Simulation summary

When Fe3CoB2 (Fmm2) is calculated with HISS, the electronic density of states near the Fermi level (within about 0.2 eV) is 0.223 states/eV per atom, the electron spin polarization in an energy window around EF is 1.98 % and the maximum local spin moment is 3.215 μB.

We ran HSE06 on BaZnIn3 (I-4m2) and found that its lowest zone-centre optic mode frequency (negative when imaginary) is 33.17 cm-1.

We ran rev-vdW-DF2 on CuAu-ordered copper aluminum selenide and found that its E_f is -0.5 eV/atom.

When cubic Ti₃SiC (Pm3̄m) is calculated with rSCAN, the cell volume per atom is 14 Å^3/atom.